| Formula | Symmetry | System | lab value | Method | Remark | Result |
|---|---|---|---|---|---|---|
| HgCu2GeTe3S | Cm | temperature: 300 | - | Boltzmann equation in the hybrid HSE06 | k-mesh untested | average κL at 300 K (HSE06, BTE) 1.49 W/(m·K); min. principal κL (300 K, BTE, HSE06) 1.33 W/(m·K); ratio of maximum to minimum directional lattice thermal conductivity at 300 K from the Boltzmann transport equation with HSE06 1.18 |
| wolframite-type WMnO4 | - | temperature: 300 | - | Boltzmann equation in the hybrid HSE06 | without scattering by spins | average κL at 300 K (HSE06, BTE) 4.41 W/(m·K); min. principal κL (300 K, BTE, HSE06) 2.73 W/(m·K); ratio of maximum to minimum directional lattice thermal conductivity at 300 K from the Boltzmann transport equation with HSE06 2.35 |
| Mg2Ge2Sb3P | C2 | temperature: 300 | - | Boltzmann equation in the hybrid HSE06 | - | average κL at 300 K (HSE06, BTE) 8.13 W/(m·K); min. principal κL (300 K, BTE, HSE06) 7.43 W/(m·K); ratio of maximum to minimum directional lattice thermal conductivity at 300 K from the Boltzmann transport equation with HSE06 1.15; HSE06-BTE average phonon linewidth normalized by frequency at 300 K 1.00 %; coherence (tunnelling) conductivity normalised to total κL at 300 K (HSE06 + BTE) 0.68 % |
| chalcopyrite GaCuTe2 | - | temperature: 300 | thermal conductivity 0.064 W/(cm K) (chalcopyrite) | Boltzmann equation in the hybrid HSE06 | - | average κL at 300 K (HSE06, BTE) 9.93 W/(m·K); min. principal κL (300 K, BTE, HSE06) 9.77 W/(m·K); ratio of maximum to minimum directional lattice thermal conductivity at 300 K from the Boltzmann transport equation with HSE06 1.05; HSE06-BTE average phonon linewidth normalized by frequency at 300 K 1.06 %; coherence (tunnelling) conductivity normalised to total κL at 300 K (HSE06 + BTE) 1.24 % |
| elpasolite CuNaRb2F6 | - | temperature: 300 | - | Boltzmann equation in the hybrid HSE06 | without scattering by spins | average κL at 300 K (HSE06, BTE) 2.00 W/(m·K); min. principal κL (300 K, BTE, HSE06) 2.00 W/(m·K); ratio of maximum to minimum directional lattice thermal conductivity at 300 K from the Boltzmann transport equation with HSE06 1.00 |
| ilmenite NaSbO3 | R-3 | temperature: 300 | - | Boltzmann equation in the hybrid HSE06 | - | average κL at 300 K (HSE06, BTE) 9.22 W/(m·K); min. principal κL (300 K, BTE, HSE06) 3.14 W/(m·K); ratio of maximum to minimum directional lattice thermal conductivity at 300 K from the Boltzmann transport equation with HSE06 3.90; HSE06-BTE average phonon linewidth normalized by frequency at 300 K 1.48 %; coherence (tunnelling) conductivity normalised to total κL at 300 K (HSE06 + BTE) 2.31 % |
| ordered Mg0.25Hg0.25Zn0.5Se | I-42m | temperature: 300 | - | Boltzmann equation in the hybrid HSE06 | - | average κL at 300 K (HSE06, BTE) 3.29 W/(m·K); min. principal κL (300 K, BTE, HSE06) 3.03 W/(m·K); ratio of maximum to minimum directional lattice thermal conductivity at 300 K from the Boltzmann transport equation with HSE06 1.13; HSE06-BTE average phonon linewidth normalized by frequency at 300 K 1.82 %; coherence (tunnelling) conductivity normalised to total κL at 300 K (HSE06 + BTE) 3.28 % |
| SnZrO4 | Cmmm | temperature: 300 | - | Boltzmann equation in the hybrid HSE06 | - | average κL at 300 K (HSE06, BTE) 30.45 W/(m·K); min. principal κL (300 K, BTE, HSE06) 24.85 W/(m·K); ratio of maximum to minimum directional lattice thermal conductivity at 300 K from the Boltzmann transport equation with HSE06 1.62; HSE06-BTE average phonon linewidth normalized by frequency at 300 K 1.26 %; coherence (tunnelling) conductivity normalised to total κL at 300 K (HSE06 + BTE) 0.99 % |
| In2GeTe | I-42d | temperature: 300 | - | Boltzmann equation in the hybrid HSE06 | k-mesh untested | average κL at 300 K (HSE06, BTE) 5.51 W/(m·K); min. principal κL (300 K, BTE, HSE06) 5.07 W/(m·K); ratio of maximum to minimum directional lattice thermal conductivity at 300 K from the Boltzmann transport equation with HSE06 1.13 |
| La4O4Se2S | Amm2 | temperature: 300 | - | Boltzmann equation in the hybrid HSE06 | - | average κL at 300 K (HSE06, BTE) 3.69 W/(m·K); min. principal κL (300 K, BTE, HSE06) 2.03 W/(m·K); ratio of maximum to minimum directional lattice thermal conductivity at 300 K from the Boltzmann transport equation with HSE06 2.56; HSE06-BTE average phonon linewidth normalized by frequency at 300 K 2.27 %; coherence (tunnelling) conductivity normalised to total κL at 300 K (HSE06 + BTE) 6.59 % |
| NbLi3S4 | P-43m | temperature: 300 | - | Boltzmann equation in the hybrid HSE06 | - | average κL at 300 K (HSE06, BTE) 2.15 W/(m·K); min. principal κL (300 K, BTE, HSE06) 2.15 W/(m·K); ratio of maximum to minimum directional lattice thermal conductivity at 300 K from the Boltzmann transport equation with HSE06 1.00; HSE06-BTE average phonon linewidth normalized by frequency at 300 K 6.71 %; coherence (tunnelling) conductivity normalised to total κL at 300 K (HSE06 + BTE) 8.36 % |
| chalcopyrite MgSiAs2 | I-42d | temperature: 300 | - | Boltzmann equation in the hybrid HSE06 | - | average κL at 300 K (HSE06, BTE) 19.96 W/(m·K); min. principal κL (300 K, BTE, HSE06) 19.89 W/(m·K); ratio of maximum to minimum directional lattice thermal conductivity at 300 K from the Boltzmann transport equation with HSE06 1.00; HSE06-BTE average phonon linewidth normalized by frequency at 300 K 0.53 % |
| SnLa2Se | I41/amd | temperature: 300, grain: 1 | - | Boltzmann equation in the hybrid HSE06 | without scattering by electrons; metallic, and in good metals electrons carry most of the heat; the lattice part leaves out scattering by electrons, so may be too high | average κL at 300 K (HSE06, BTE) 9.88 W/(m·K); min. principal κL (300 K, BTE, HSE06) 8.19 W/(m·K); ratio of maximum to minimum directional lattice thermal conductivity at 300 K from the Boltzmann transport equation with HSE06 1.31; direction-averaged κL for 1 nm grains at 300 K from the HSE06 phonon BTE 0.567 W/(m·K) |
| Nb2TiZnO8 | C2/c | temperature: 300, grain: 20 | - | Boltzmann equation in the hybrid HSE06 | - | average κL at 300 K (HSE06, BTE) 3.75 W/(m·K); min. principal κL (300 K, BTE, HSE06) 2.62 W/(m·K); ratio of maximum to minimum directional lattice thermal conductivity at 300 K from the Boltzmann transport equation with HSE06 1.77; HSE06-BTE average phonon linewidth normalized by frequency at 300 K 3.04 %; coherence (tunnelling) conductivity normalised to total κL at 300 K (HSE06 + BTE) 19.52 %; orientation-averaged phonon thermal conductivity at 300 K for a crystallite size of 20 nm, calculated with the HSE06 hybrid functional 2.22 W/(m·K) |
| BeZn3Te4 | P-43m | temperature: 300 | - | Boltzmann equation in the hybrid HSE06 | - | average κL at 300 K (HSE06, BTE) 15.05 W/(m·K); min. principal κL (300 K, BTE, HSE06) 15.05 W/(m·K); ratio of maximum to minimum directional lattice thermal conductivity at 300 K from the Boltzmann transport equation with HSE06 1.00; HSE06-BTE average phonon linewidth normalized by frequency at 300 K 0.65 %; coherence (tunnelling) conductivity normalised to total κL at 300 K (HSE06 + BTE) 0.93 % |
| KSc(CO3)2 | R-3 | temperature: 300 | - | Boltzmann equation in the hybrid HSE06 | - | average κL at 300 K (HSE06, BTE) 1.91 W/(m·K); min. principal κL (300 K, BTE, HSE06) 0.79 W/(m·K); ratio of maximum to minimum directional lattice thermal conductivity at 300 K from the Boltzmann transport equation with HSE06 3.14; HSE06-BTE average phonon linewidth normalized by frequency at 300 K 5.27 %; coherence (tunnelling) conductivity normalised to total κL at 300 K (HSE06 + BTE) 17.28 % |
| BeAl2SiN4 | Pc | temperature: 300, grain: 20 | - | Boltzmann equation in the hybrid HSE06 | - | average κL at 300 K (HSE06, BTE) 116.73 W/(m·K); min. principal κL (300 K, BTE, HSE06) 104.01 W/(m·K); ratio of maximum to minimum directional lattice thermal conductivity at 300 K from the Boltzmann transport equation with HSE06 1.20; HSE06-BTE average phonon linewidth normalized by frequency at 300 K 0.22 %; coherence (tunnelling) conductivity normalised to total κL at 300 K (HSE06 + BTE) 0.16 %; orientation-averaged phonon thermal conductivity at 300 K for a crystallite size of 20 nm, calculated with the HSE06 hybrid functional 16.4 W/(m·K) |
| defect chalcopyrite Hg2SnSe4 | I-4 | temperature: 300 | - | Boltzmann equation in the hybrid HSE06 | - | average κL at 300 K (HSE06, BTE) 1.28 W/(m·K); min. principal κL (300 K, BTE, HSE06) 1.15 W/(m·K); ratio of maximum to minimum directional lattice thermal conductivity at 300 K from the Boltzmann transport equation with HSE06 1.17; HSE06-BTE average phonon linewidth normalized by frequency at 300 K 3.87 %; coherence (tunnelling) conductivity normalised to total κL at 300 K (HSE06 + BTE) 4.89 % |
| Mg2AsN3 | Cmc21 | temperature: 300 | - | Boltzmann equation in the hybrid HSE06 | - | average κL at 300 K (HSE06, BTE) 44.52 W/(m·K); min. principal κL (300 K, BTE, HSE06) 40.43 W/(m·K); ratio of maximum to minimum directional lattice thermal conductivity at 300 K from the Boltzmann transport equation with HSE06 1.26; HSE06-BTE average phonon linewidth normalized by frequency at 300 K 0.62 %; coherence (tunnelling) conductivity normalised to total κL at 300 K (HSE06 + BTE) 0.64 % |
| VTiCrTe4 | Cm | temperature: 300 | - | Boltzmann equation in the hybrid HSE06 | without scattering by spins, k-mesh untested | average κL at 300 K (HSE06, BTE) 1.77 W/(m·K); min. principal κL (300 K, BTE, HSE06) 1.30 W/(m·K); ratio of maximum to minimum directional lattice thermal conductivity at 300 K from the Boltzmann transport equation with HSE06 1.68 |
| InCuSeS | I212121 | temperature: 300 | - | Boltzmann equation in the hybrid HSE06 | - | average κL at 300 K (HSE06, BTE) 5.74 W/(m·K); min. principal κL (300 K, BTE, HSE06) 5.58 W/(m·K); ratio of maximum to minimum directional lattice thermal conductivity at 300 K from the Boltzmann transport equation with HSE06 1.06; HSE06-BTE average phonon linewidth normalized by frequency at 300 K 2.83 %; coherence (tunnelling) conductivity normalised to total κL at 300 K (HSE06 + BTE) 1.85 % |
| Zn2SiO5 | Imm2 | temperature: 300 | - | Boltzmann equation in the hybrid HSE06 | - | average κL at 300 K (HSE06, BTE) 9.37 W/(m·K); min. principal κL (300 K, BTE, HSE06) 8.42 W/(m·K); ratio of maximum to minimum directional lattice thermal conductivity at 300 K from the Boltzmann transport equation with HSE06 1.19; HSE06-BTE average phonon linewidth normalized by frequency at 300 K 1.69 %; coherence (tunnelling) conductivity normalised to total κL at 300 K (HSE06 + BTE) 2.48 % |
| MgCN2 | R-3m | temperature: 300 | - | Boltzmann equation in the hybrid HSE06 | - | average κL at 300 K (HSE06, BTE) 21.59 W/(m·K); min. principal κL (300 K, BTE, HSE06) 19.36 W/(m·K); ratio of maximum to minimum directional lattice thermal conductivity at 300 K from the Boltzmann transport equation with HSE06 1.34; HSE06-BTE average phonon linewidth normalized by frequency at 300 K 1.20 %; coherence (tunnelling) conductivity normalised to total κL at 300 K (HSE06 + BTE) 1.22 % |
| Hg2MgTe3 | Imm2 | temperature: 300 | - | Boltzmann equation in the hybrid HSE06 | - | average κL at 300 K (HSE06, BTE) 1.21 W/(m·K); min. principal κL (300 K, BTE, HSE06) 1.03 W/(m·K); ratio of maximum to minimum directional lattice thermal conductivity at 300 K from the Boltzmann transport equation with HSE06 1.34; HSE06-BTE average phonon linewidth normalized by frequency at 300 K 4.90 %; coherence (tunnelling) conductivity normalised to total κL at 300 K (HSE06 + BTE) 6.00 % |
| ordered CdSe0.8S0.2 | Imm2 | temperature: 300 | - | Boltzmann equation in the hybrid HSE06 | - | average κL at 300 K (HSE06, BTE) 8.15 W/(m·K); min. principal κL (300 K, BTE, HSE06) 7.09 W/(m·K); ratio of maximum to minimum directional lattice thermal conductivity at 300 K from the Boltzmann transport equation with HSE06 1.27; HSE06-BTE average phonon linewidth normalized by frequency at 300 K 2.65 %; coherence (tunnelling) conductivity normalised to total κL at 300 K (HSE06 + BTE) 2.25 % |
| BaAlBO3F2 | P-62c | temperature: 300 | - | Boltzmann equation in the hybrid HSE06 | - | average κL at 300 K (HSE06, BTE) 2.21 W/(m·K); min. principal κL (300 K, BTE, HSE06) 1.73 W/(m·K); ratio of maximum to minimum directional lattice thermal conductivity at 300 K from the Boltzmann transport equation with HSE06 1.41; HSE06-BTE average phonon linewidth normalized by frequency at 300 K 2.75 %; coherence (tunnelling) conductivity normalised to total κL at 300 K (HSE06 + BTE) 10.13 % |
| CuBS2 | I-42d | temperature: 300 | - | Boltzmann equation in the hybrid HSE06 | - | average κL at 300 K (HSE06, BTE) 10.84 W/(m·K); min. principal κL (300 K, BTE, HSE06) 10.24 W/(m·K); ratio of maximum to minimum directional lattice thermal conductivity at 300 K from the Boltzmann transport equation with HSE06 1.18; HSE06-BTE average phonon linewidth normalized by frequency at 300 K 1.78 %; coherence (tunnelling) conductivity normalised to total κL at 300 K (HSE06 + BTE) 2.17 % |
| MnNiSb2O6 | C2/c | temperature: 300 | - | Boltzmann equation in the hybrid HSE06 | without scattering by spins | average κL at 300 K (HSE06, BTE) 4.14 W/(m·K); min. principal κL (300 K, BTE, HSE06) 3.35 W/(m·K); ratio of maximum to minimum directional lattice thermal conductivity at 300 K from the Boltzmann transport equation with HSE06 1.64 |
| ordered ZnGe0.5Si0.5P2 | I-4 | temperature: 300 | - | Boltzmann equation in the hybrid HSE06 | - | average κL at 300 K (HSE06, BTE) 30.20 W/(m·K); min. principal κL (300 K, BTE, HSE06) 29.70 W/(m·K); ratio of maximum to minimum directional lattice thermal conductivity at 300 K from the Boltzmann transport equation with HSE06 1.03; HSE06-BTE average phonon linewidth normalized by frequency at 300 K 0.72 %; coherence (tunnelling) conductivity normalised to total κL at 300 K (HSE06 + BTE) 0.29 % |
| NbVO5 | P4/n | temperature: 300 | - | Boltzmann equation in the hybrid HSE06 | - | average κL at 300 K (HSE06, BTE) 5.23 W/(m·K); min. principal κL (300 K, BTE, HSE06) 2.68 W/(m·K); ratio of maximum to minimum directional lattice thermal conductivity at 300 K from the Boltzmann transport equation with HSE06 2.43; HSE06-BTE average phonon linewidth normalized by frequency at 300 K 3.14 %; coherence (tunnelling) conductivity normalised to total κL at 300 K (HSE06 + BTE) 8.72 % |
| Bi3Te2Se | P-3m1 | temperature: 300 | - | Boltzmann equation in the hybrid HSE06+D3 | without scattering by electrons; metallic, and in good metals electrons carry most of the heat; the lattice part leaves out scattering by electrons, so may be too high | average κL at 300 K (HSE06, BTE) 1.84 W/(m·K); min. principal κL (300 K, BTE, HSE06) 0.98 W/(m·K); ratio of maximum to minimum directional lattice thermal conductivity at 300 K from the Boltzmann transport equation with HSE06 2.31 |
| V2Mg3O8 | Cmce | temperature: 300 | - | Boltzmann equation in the hybrid HSE06 | - | average κL at 300 K (HSE06, BTE) 7.75 W/(m·K); min. principal κL (300 K, BTE, HSE06) 7.21 W/(m·K); ratio of maximum to minimum directional lattice thermal conductivity at 300 K from the Boltzmann transport equation with HSE06 1.21; HSE06-BTE average phonon linewidth normalized by frequency at 300 K 1.70 %; coherence (tunnelling) conductivity normalised to total κL at 300 K (HSE06 + BTE) 8.42 % |